Calculated properties

Ba$_4$Bi$_3$O$_{12}$Sc [#229], lead substituting for bismuth, 1 in 6 by DFT (r2SCAN) => substitution energy 0.07 eV
Fe$_4$Ni$_5$, (100) slab, about 11 Å thick ({110} on the underlying cubic axes), with Mn for the outermost Fe by DFT (r2SCAN) => work function 4.10 eV
NbTa$_2$(10$\bar{1}$0) [#164], 12.0 Å film by DFT (r2SCAN) => density of states within about 0.2 eV of the Fermi level 1.432 states/eV per atom
Ir$_2$Rh(001) [#71], 16.2 Å film by optB86b-vdW => work function 5.09 eV